DFT results

| formula | space group | functional | size of the spin moment per nickel atom with spin-orbit interaction included [μB] | total spin magnetization with SOC [μB per formula unit] |
|---|---|---|---|---|
| Ni4PtZn3 intermetallic | Pmma, no. 51 | DFT (r2SCAN) | 0.14 | 0.53 |